Calculated properties

Task: estimate the TM result for orthorhombic Sc-Hf-Ti compound ScHfTi$_{6}$ (Amm2, no. 38) (remark: doubtful: it includes the strain energy of another functional's geometry).
Answer: ΔH$_{f}$ 0.04 eV/atom